Simulation summary

PbGe (F-43m) | LDA+SOC | theoretical band gap: 0.00 eV
NiTiP$_2$S$_6$ (C2) | DFT-PBEsol (remark: doubtful: it includes the strain energy of another functional's geometry) | energy of formation: -0.54 eV per atom